Calculated properties

Crystal; Symmetry; System; Theory; Mean separation of the defect's hydrogen atom from 2 neighbouring silicon atoms [Å]; Mean separation of the defect's nitrogen atom from 2 neighbouring silicon atoms [Å]; Total spin magnetic moment [μ_B]
3C-SiC; F-43m; N on C's site next to interstitial H, 3C polytype, charge 0, C2v symmetry; r2SCAN; 1.701; 1.855; 0